Computed values

formula & space group & case & method & remark & result \\
\hline
4H-SiC & - & substitutional P impurity at the C site, 4H polytype, charge +1, on the C site with 4 Si at 1.89 Å, atom: Si with 3 C at 1.85 Å and 1 P at 2.15 Å, 2.1 Å from the defect & HSE06 ΔSCF on r2SCAN geometries & such values missed their lab check; the frozen core may make Si's shifts 10 to 20% too large & Si 2p BE shift referenced to the same crystallographic site in the pristine host 0.44 eV; Si 2p core-level shift with respect to the site-averaged pristine bulk value 0.42 eV \\
freestanding (001)-oriented monoclinic Hf0.5Zr0.5O2 (P21/c) thin film with a thickness of 3 cation layers & - & alternating Hf/Zr atomic layers, clean surfaces & r2SCAN+rVV10 & not checked against measurements; it may have no barrier to the lower form; only metastable; the k-mesh can miss a band edge & higher of the two faces' vacuum levels minus the valence band edge energy 7.38 eV; ionisation energy on the lower-vacuum-level side 7.09 eV; electron affinity (E_vac − EC), higher-E_vac face 3.37 eV; EEA on the low-vacuum-level side of the slab 3.09 eV; theoretical electronic band gap (counting any surface states) 4.00 eV \\
pair of neutral Cu and Re atoms in vacuum & - & lowest-energy electronic solution found, classical scattering integral over the repulsive part of the pair potential, energy as ECM & scalar-relativistic LDA & not checked against measurements & momentum-transfer cross section at 100 eV 4.15 Å²; momentum-transfer cross section at 300 eV 2.72 Å²; momentum-transfer cross section at 1000 eV 1.59 Å²; momentum-transfer cross section at 3000 eV 0.900 Å² \\
the aqueous cleavage of the Si-Si bond of SiH2(OH)-SiH2OH (a cluster model of silicon) by HF & - & 3 further explicit waters, etchant at 1 mol/L, associative path & LC-ωPBE-D3(BJ)/SMD//B3LYP-D4 & this method missed its lab check & relative Gibbs energy of the pre-reactive complex (25 °C, separated reactants as zero) 17.0 kJ/mol; free energy of the Si–F bond-forming transition state TS1 relative to the isolated reactants at 25 °C 57.2 kJ/mol; relative Gibbs energy of intermediate 1 (adduct, 25 °C, separated reactants = 0) 52.2 kJ/mol; Gibbs energy change from the separated reactants to transition state 2 (Si–Si bond scission) at 25 °C 86.2 kJ/mol; Gibbs energy of the 2nd intermediate with respect to the infinitely separated reactants at 25 °C (bond ruptured, new group attached to the centre) 70.8 kJ/mol; Gibbs energy ΔG of transition state 3 (involving 4 hydrogen transfers) at 25 °C referenced to the reactants at infinite separation 81.8 kJ/mol \\
one K atom on a free-standing 1H-TaS2 monolayer with a top-bottom S vacancy pair at the closest possible separation & - & - & RPBE on rev-vdW-DF2 geometries & the same calculation in r2SCAN+rVV10 missed its lab check; a lower state that displaces an atom of the sheet isn't counted & E_sheet + E_free atom − E_sheet+atom at the most stable site 2.79 eV; energy at the most stable site relative to an adatom on the pristine sheet 0.21 eV \\
interstitial Na atom in normal-density a-SiO2 generated by bond switching & - & charge +1, Fermi level at the gap centre, ⟨lowest-energy site⟩ averaged over the simulation cells & HSE06 on r2SCAN geometries & not checked against measurements; the glass is a bond-switching model & solution energy (atomic Na reference) -3.00 eV \\
gaseous RhOCl2 & - & name: dichlorooxorhodium & ωB97M-V//ωB97X-D3(BJ) & - & ground-state spin multiplicity (2S + 1) 2 \\
HfAl & Cmcm & Hf-Al divacancy & r2SCAN & this method missed its lab check on diffusion in compounds & effective E_f of the defect in stoichiometric material at 300 °C 4.64 eV \\
reaction Al(EtCp)I* → AlI* + (EtCp)* on Al/Co-terminated CoAl(110) & - & - & r2SCAN+rVV10//rev-vdW-DF2 & the same calculation in rev-vdW-DF2 missed its lab check; the energy of spin polarization is rev-vdW-DF2's; the slab's lower magnetic state isn't used & transition-state energy relative to the adsorbed reactant 0.59 eV \\
F2 adsorbate on the (0001) surface of α-quartz SiO2 with a geminal silanol coverage of 9.7 per nm² & - & intact molecule, surface coverage 0.70 nm^-2 & rev-vdW-DF2//r2SCAN+rVV10 & the same calculation in r2SCAN+rVV10 missed its lab check; at best metastable, as a reacted form is lower in r2SCAN+rVV10 & binding energy to the surface (negative if bound) -0.11 eV \\
free-standing 2H-WSe2 monolayer with Te at the Se site & - & - & r2SCAN+rVV10 & - & charge state with the lowest formation energy at midgap EF 0.00 e \\
the reaction Al(N(CH3)2)2(acac)* → Al(N(CH3)2)2* + acac* on Al/Ir-terminated IrAl(110) & - & acac: acetylacetonate & RPBE//rev-vdW-DF2 & this method puts whole depositions too far uphill & energy change of the surface reaction, each species adsorbed on its own -0.09 eV \\